Calculated properties

Crystal  Symmetry  Case  Functional  Remark  Result
Ba2Ga3Ge  P6/mmm  -  MACE-MPA-0 (machine-learned potential)  -  Debye temperature from elastic constants 235.9 K
Ba2MgSeO6  Fm-3m  neutral missing O atom (v_O), 40 atoms/cell  DFT-r2SCAN  -  greatest distance moved by any host atom 0.264 angstrom
pyrite-type PtO2 (001)  -  d_slab = 7.4 Å  DFT-HSE06  -  calculated Eg (direct) 1.034 eV
TiCoNiZn (110)  F-43m  d_slab = 6.1 Å  r2SCAN+rVV10  -  specific surface energy 2.4 J/m²
Co5Ga4Al  P4/mmm  (110) surface, 4.0 Å film  HSEsol  doubtful: it includes the strain energy of another functional's geometry  specific surface energy 1.2 J/m²
ScRhCu4  F-43m  Sc-site Lu (Lu_Sc), 1 out of 4  rev-vdW-DF2  -  electronic DOS in a window of about ±0.4 eV centered on the Fermi energy 0.609 states/eV per atom
BaFe2Se4 (100)  I4/m  d_slab = 7.7 Å  PBEsol+DMFT  -  largest lasting magnetic moment of any d shell in the paramagnetic regime 2.433 μB; maximum short-time (τ = 0) d-shell moment 2.735 μB
Mn3Fe3PtNi  P4mm  -  DFT-PBEsol  doubtful  lattice parameter a 3.540 angstrom; c-axis lattice parameter 7.114 angstrom
NbNi8 (100)  I4/mmm  d_slab = 7.5 Å  DFT-HSE06  -  calculated electronic band gap 0.0 eV
Pt6Ge3Si (010)  Amm2  d_slab = 5.2 Å  DFT-r2SCAN  -  mean NN distance 2.461 angstrom; film thickness (nucleus to nucleus) 3.407 angstrom; shortest interatomic distance 2.329 angstrom
ScClI2  C2/m  -  rVV10  -  V/N 35 Å³/atom
Ga2SbS4 (100)  I4/m  d_slab = 10.8 Å  DFT-PBEsol  -  calculated electronic band gap 0.0 eV
NiAuAgIn2 (11-20)  P3m1  d_slab = 4.4 Å  HISS  doubtful  electronic DOS in a window of about ±0.2 eV centered on the Fermi energy 0.386 states/eV per atom
Ni3C  P6_322  neutral C-on-Ni antisite defect (C_Ni), 24 atoms/cell  DFT-PBEsol  -  electronic DOS in a window of about ±0.4 eV centered on the Fermi energy 0.691 states/eV per atom
WSeTe  -  ultrathin sheet  r2SCAN+SOC  -  electronic DOS in a window of about ±0.4 eV centered on the Fermi energy 0.233 states/eV per atom
Mn2CoAl  F-43m  Al-site Pd (Pd_Al), 1 out of 8  DFT-r2SCAN  doubtful: the run may have ended in a false, metastable or unconverged electronic or spin state  lattice parameter a 5.889 angstrom; ⟨d⟩ from the doped site to its 8 NNs 2.583 angstrom; lattice volume change on a per-atom basis -0.900 %
Cs2GeBr6 (110)  Fm-3m  d_slab = 15.1 Å  HISS+SOC  doubtful: it includes the strain energy of another functional's geometry  specific surface energy 0.1 J/m²
Pd3Au3Ag3In5Sn  R3  -  DFT-HSE06  -  calculated electronic band gap 0.0 eV
Cd3SSeTe  P6_3mc  S-site O (O_S), 1 out of 6  r2SCAN+rVV10  -  calculated energy gap between occupied and unoccupied states 0.114 eV
Ga7As5Sb2  Imm2  -  DFT-HSE06  -  calculated widest gap in the density of states around EF 0.618 eV; calculated energy gap between occupied and unoccupied states 0.618 eV
TiMo3S7Se  Pm  S-site Te (Te_S) (site 6 of 7), 1 out of 28  HSE06+D3(BJ)  -  electronic DOS in a window of about ±0.4 eV centered on the Fermi energy 0.203 states/eV per atom
GaAl5 (11-20)  P-6m2  d_slab = 5.7 Å  DFT-PBEsol  -  electronic DOS in a window of about ±0.2 eV centered on the Fermi energy 0.405 states/eV per atom
Mg2CdZnTe4 (11-20)  R3m  d_slab = 11.2 Å  mBEEF  -  E_vac − E_VBM 5.9 eV
RuCo4Cu9  P-6m2  Cu-site Ag (Ag_Cu) (site 4 of 5), x_Ag = 3.7%  DFT-r2SCAN  -  electronic DOS in a window of about ±0.4 eV centered on the Fermi energy 0.585 states/eV per atom; spin polarisation near the Fermi level -33.59 %; M_tot per cell 23.69 μB; largest atomic spin magnetic moment 1.944 μB
BaNiO2  Cmcm  (100) surface, 11.3 Å film  GAM  -  CBM depth below vacuum 2.8 eV
La3Ga3Ge (010)  Imm2  d_slab = 6.6 Å  DFT-r2SCAN  -  specific surface energy 1.2 J/m²
MgCd2SSe2  Immm  -  DFT-r2SCAN  -  lattice parameter a 3.922 angstrom; unit-cell parameter b 5.541 angstrom; c-axis lattice parameter 11.80 angstrom
FeCoPt6Cu8  P-1  -  r2SCAN+rVV10  -  formation energy per atom -0.1 eV per atom
hexagonal Ni3Sn  -  Sn-site Be (Be_Sn), 1 out of 6  DFT-PBEsol  -  substitutional energy 0.7 eV
Ru6Pt  P-3m1  -  DFT-r2SCAN  -  lattice parameter a 2.711 angstrom; c-axis lattice parameter 30.26 angstrom
CsSnS3 (110)  P-1  d_slab = 10.8 Å  SevenNet-l3i5+D3(BJ) (machine-learned potential)  -  specific surface energy 0.3 J/m²
TiAl3-type Pd3In  I4/mmm  Pd-site Cu (Cu_Pd) (site 1 of 2), 1 out of 24  MACE-MPA-0 (machine-learned potential)  -  substitutional energy 0.2 eV